H-terminated 4H-SiC(000-1) (one H per top C) with 12.2 H per nm² replaced by F, reaction H(surface) + HF(g) → F(surface) + H2(g), surface area of 0.98 nm² per cell
functional: r2SCAN+rVV10
remark: this method missed its lab check on metals; a rebuilt layer, which a real surface needn't reach; on the hexagonally stacked one of this polytype's two terraces
average reaction energy from zero to this coverage: -0.09 eV
average reaction energy from 9.2 per nm² to this coverage: -1.26 eV

bare buckled-dimer Si(100), p(2×2) cell, following nitrogen adsorption to 3.4 × 10¹⁴ cm⁻², reaction 1/2 N2(g) → N(surface), surface area of 1.18 nm² per cell
functional: RPBE//r2SCAN+rVV10
remark: r2SCAN+rVV10 missed its lab check on metals; a rebuilt layer, which a real surface needn't reach
average reaction energy from zero to this coverage: -0.84 eV
average reaction energy from 1.7 per nm² to this coverage: -0.98 eV

initially bare GaN(10-10), after replacing 2 N by 3 O at 1.0 places per nm², reaction 2 N(surface) + 3 H2O(g) → 3 O(surface) + 2 NH3(g), surface area of 0.99 nm² per cell
functional: rev-vdW-DF2//r2SCAN+rVV10
remark: not checked against measurements
average reaction energy from zero to this coverage: -2.91 eV

initially bare Mo(211), after adsorbing 4.1 N per nm², reaction NH3(g) → N(surface) + 3/2 H2(g), 0.97 nm² cell
functional: rev-vdW-DF2//r2SCAN+rVV10
remark: r2SCAN+rVV10 missed its lab check; a rebuilt layer, which a real surface needn't reach; r2SCAN+rVV10's magnetism here may be an artefact
average reaction energy from zero to this coverage: -0.74 eV

Rh(111) slab, initially bare, with I surface coverage of 4.0 atoms per square nanometre, reaction I(g) → I(surface), surface area of 0.75 nm² per cell
functional: rev-vdW-DF2//r2SCAN+rVV10
remark: r2SCAN+rVV10 missed its lab check; r2SCAN+rVV10's magnetism here may be an artefact
average reaction energy from zero to this coverage: -3.32 eV

Au(100) slab, initially bare, with I surface coverage of 5.9 atoms per square nanometre, reaction HI(g) → I(surface) + 1/2 H2(g), surface area of 1.34 nm² per cell
functional: rev-vdW-DF2//r2SCAN+rVV10
remark: r2SCAN+rVV10 missed its lab check
average reaction energy from zero to this coverage: -1.20 eV

Ag(100) slab, initially bare, with F surface coverage of 9.0 atoms per square nanometre, reaction 1/2 F2(g) → F(surface), surface area of 1.33 nm² per cell
functional: RPBE//r2SCAN+rVV10
remark: r2SCAN+rVV10 missed its lab check
average reaction energy from zero to this coverage: -2.07 eV
average reaction energy from 6.0 per nm² to this coverage: -1.65 eV

mono-H-terminated Ge(100)-(2×1) (one H bonded to each dimer atom) following adsorption of 0.8 HCl per nm², reaction HCl(g) → HCl(surface, split or whole), surface area of 1.28 nm² per cell
functional: r2SCAN+rVV10
remark: this method missed its lab check on metals; a rebuilt layer, which a real surface needn't reach
average reaction energy from zero to this coverage: -0.69 eV

half-monolayer (2×1)-O structure on W(110), with O in threefold-coordinated hollows, after adsorbing F at an areal density of 14.2 × 10¹⁴ cm⁻², reaction 1/2 F2(g) → F(surface), surface area of 1.13 nm² per cell
functional: rev-vdW-DF2//r2SCAN+rVV10
remark: r2SCAN+rVV10 missed its lab check; a rebuilt layer, which a real surface needn't reach
average reaction energy from zero to this coverage: -3.41 eV
average reaction energy from 10.6 per nm² to this coverage: -3.16 eV

rearranged form of fluorinated α-Al2O3(1-102), with terminal F and bridging F, after replacing 1.6 O per nm² by 2 F each, reaction O(surface) + F2(g) → 2 F(surface) + 1/2 O2(g), surface area of 1.22 nm² per cell
functional: RPBE//r2SCAN+rVV10
remark: not checked against measurements; a rebuilt layer, which a real surface needn't reach
average reaction energy from zero to this coverage: -4.38 eV

NbN(100) slab, initially bare, with H surface coverage of 15.5 atoms per square nanometre, reaction 1/2 H2(g) → H(surface), surface area of 0.78 nm² per cell
functional: RPBE//r2SCAN+rVV10
remark: not checked against measurements; a rebuilt layer, which a real surface needn't reach
average reaction energy from zero to this coverage: -0.02 eV
average reaction energy from 10.3 per nm² to this coverage: -0.11 eV

rearranged form of bare C54-TiSi2(001), after adsorbing 0.6 I per nm², reaction 1/2 I2(g) → I(surface), 1.57 nm² cell
functional: rev-vdW-DF2//r2SCAN+rVV10
remark: not checked against measurements
average reaction energy from zero to this coverage: -1.94 eV

initially bare rutile GeO2(110), after replacing 2.8 O per nm² by 2 F each, reaction O(surface) + 2 HF(g) → 2 F(surface) + H2O(g), 1.07 nm² cell
functional: r2SCAN+rVV10
remark: not checked against measurements; sensitive to the slab's thickness
average reaction energy from zero to this coverage: -1.60 eV
average reaction energy from 1.9 per nm² to this coverage: -1.44 eV

rearranged form of bare β-Si3N4(0001), after adsorbing 5.3 Cl per nm², reaction 1/2 Cl2(g) → Cl(surface), 1.50 nm² cell
functional: rev-vdW-DF2//r2SCAN+rVV10
remark: not checked against measurements; a rebuilt layer, which a real surface needn't reach; its edge-sharing tetrahedra may be unusually reactive
average reaction energy from zero to this coverage: -2.18 eV
average reaction energy from 4.0 per nm² to this coverage: -1.82 eV